DFT results

crystal  symmetry  system  functional  remark  result
MgPo (110) surface  F-43m  atoms: as cut  r²SCAN+rVV10  -  IE (semilocal DFT) 5.00 eV; semi-local DFT electron affinity (EA) 3.25 eV
In3PS3 (11-23) surface  P3m1  -  r²SCAN+rVV10  perhaps lowered by a distortion  surface formation energy 0.66 J/m^2
NdTiGe  P4/nmm  -  DFT (r2SCAN)  -  theoretical density 6.46 g/cc; signed distance to the hull of all other phases (positive above) 8 meV per atom; N(EF) 0.73 per eV per atom
Mg2Pd3Au  P21/m  -  DFT (r2SCAN)  -  theoretical density 9.95 g/cc; signed distance to the hull of all other phases (positive above) 10 meV per atom; cohesive energy of the solid 3.79 eV atom⁻¹; N(EF) 0.36 per eV per atom
ZnAlBiTe (10-14) surface  R3m  -  r²SCAN+rVV10  -  surface formation energy 0.64 J/m^2
BaSnS3  Pnma  -  DD-r²SCANH with spin-orbit coupling  -  computed band gap 1.97 eV
Mg4Zn12Te15Se (51-1) surface  Cm  -  DFT (r2SCAN)  -  surface formation energy 0.33 J/m^2
Zr3Zn3N  Fd-3m  -  r²SCAN+rVV10  -  bulk modulus B0 144 GPa